Calculated properties

| Formula | System | Theory | Remark | Result |
|---|---|---|---|---|
| amorphous InGaZnO₄ | O atom (of a hydroxyl; neighbours Zn at 1.96 Å (which has 4 O), Ga at 2.08 Å (5 O), Zn at 2.31 Å (5 O); H at 0.970 Å; 0.97 Å from the defect) at interstitial H (charge -1; as a hydroxyl; nearest metals Zn at 2.4 Å, Ga at 2.4 Å, Zn at 2.7 Å, In at 3.1 Å and In at 3.3 Å) | HSE06 ΔSCF on r2SCAN geometries | a learned potential made the glass; metals trap two of the electrons, and in HSE06 such forms are almost never as stable as charge +1; includes a lasting rearrangement of the glass; without the cell's charged background, about 0.2 eV higher per unit of positive charge | core-level O 1s binding-energy shift (relative to its element's mean in the defect-free film) 1.46 eV |
| short-circuited Ir/BaTiO₃/Ir heterostructure (tetragonal P4mm film, all layers (001)-oriented) | 17 cation planes thick, ending in BaO, fcc Ir strained to fit the film, abrupt single-domain model, planes counted from the interface that the polarization points away from | r2SCAN+rVV10 | not checked against measurements | density of states at the Fermi level in cation plane 1 0.036 per eV per cation; density of states at the Fermi level in cation plane 2 0.086 per eV per cation; density of states at the Fermi level in cation plane 3 0.0010 per eV per cation; density of states at the Fermi level in cation plane 4 0.036 per eV per cation; density of states at the Fermi level in cation plane 5 0.00025 per eV per cation; density of states at the Fermi level in cation plane 6 0.0022 per eV per cation |
| Σ3 (771)//(113) asymmetric [11̄0] tilt grain boundary in cubic diamond Ge | - | r2SCAN meta-GGA | a lower structure may exist | radius of the largest interstitial hole, to the nearest nucleus 3.07 Å |
| •As≡Ga3 center near the interface of HfO₂ on GaAs(110) | 1.3 Å into the GaAs from interface 1, the upper (110) face of GaAs against HfO2, total charge 0, reaction: As• + H2 → As-H + H | r2SCAN meta-GGA | one path at one site in one model; the released atom ends up bonded, not free; an end point may not be fully relaxed; not checked against measurements | reverse barrier 0.01 eV |